Calculated properties

With MACE-MPA-0 (machine-learned potential), we obtain for monoclinic Ge7Si5 (Cm) a volume per atom of 22.1 A^3/atom.
Calculations on Ru2CoAgAl4 (R-3m) with rSCAN yield a volume per atom of 13.3 A^3/atom.